Calculated properties

Formula & Space group & System & Method & Remark & Result \\
\hline
TiSnS₂Se₂ & P3m1 & -3% biaxial strain in the (0001) plane, other dimensions held & MACE-MPA-0+D3(BJ) (machine-learned potential) & - & strain-induced change in total energy 20.56 meV per atom; mean in-plane stress σ∥ (positive = tensile) -5.248 GPa \\
Hf₂ZrTiO₈ & Pm & -0.8% biaxial strain in the (001) plane & PET-MAD-S 1.6 (machine-learned potential) & - & strain-induced change in total energy 1.122 meV per atom; mean in-plane stress σ∥ (positive = tensile) -2.022 GPa \\
GaAl₂InO₆ & R3 & +0.75% shear strain between [1-100] and [0001] & PET-OMat-S (machine-learned potential) & - & strain-induced change in total energy 0.143 meV per atom; shear stress τ 0.612 GPa \\
NaLiTaNbO₆ & R3 & +1% uniaxial strain along [1-100] & PET-MAD-S 1.6 (machine-learned potential) & - & strain-induced change in total energy 0.639 meV per atom; uniaxial stress σ (positive in tension) 1.729 GPa \\
Cu₅NiSn₂ & Pmm2 & +1.2% uniaxial strain along [001] & DFT-PBEsol & doubtful & strain-induced change in total energy 0.499 meV per atom \\
IrCo₃Si₄ & R3 & -1% biaxial strain in the (0001) plane & MACE-MPA-0 (machine-learned potential) & - & strain-induced change in total energy 3.081 meV per atom; mean in-plane stress σ∥ (positive = tensile) -4.377 GPa \\
PbSnO₂ & P4mm & +2.4% biaxial strain in the (001) plane & rev-vdW-DF2 & - & strain-induced change in total energy 8.442 meV per atom; mean in-plane stress σ∥ (positive = tensile) 2.986 GPa \\
Ag₃CuAl₈ & C222 & +1.6% biaxial strain in the (001) plane, other dimensions held & PET-OMAD-S (machine-learned potential) & - & strain-induced change in total energy 5.135 meV per atom; mean in-plane stress σ∥ (positive = tensile) 2.969 GPa \\
Sr₂RuSnO₆ & C2/m & +1.5% shear strain between [010] and [001] & SevenNet-l3i5 (machine-learned potential) & - & strain-induced change in total energy 0.332 meV per atom; shear stress τ 0.540 GPa \\
ordered HgSe₀.₅Te₀.₅ & P4̄m2 & +5.4% shear strain between [110] and [001] & WC & - & strain-induced change in total energy 5.180 meV per atom; shear stress τ 0.987 GPa \\
BiYO2Te & I4mm & +2.4% uniaxial strain along [100] & PET-OMat-S+D3(BJ) (machine-learned potential) & - & strain-induced change in total energy 7.808 meV per atom; uniaxial stress σ (positive in tension) 4.383 GPa \\
GaAl₃P₂As₂ & Pm & +2% biaxial strain in the (001) plane, other dimensions held & DFT-PBE & - & strain-induced change in total energy 9.309 meV per atom; mean in-plane stress σ∥ (positive = tensile) 3.283 GPa \\
CdHgZn₂S₄ & Cm & -2% biaxial strain in the (100) plane & Stillinger-Weber (force field) & - & strain-induced change in total energy 8.031 meV per atom; mean in-plane stress σ∥ (positive = tensile) -2.828 GPa \\
Ta2O5 & Cmmm & +1.6% biaxial strain in the (001) plane & DFT (LDA) & doubtful & strain-induced change in total energy 12.38 meV per atom \\
MgCrO₄ & Cmcm & -1% uniaxial strain along [001] & PET-OMAD-S (machine-learned potential) & - & strain-induced change in total energy 0.296 meV per atom; uniaxial stress σ (positive in tension) -0.807 GPa \\
zinc-blende CdSe & F4̄3m & +3% uniaxial strain along [001], other dimensions held & bond-order (force field) & - & strain-induced change in total energy 5.647 meV per atom; uniaxial stress σ (positive in tension) 2.123 GPa \\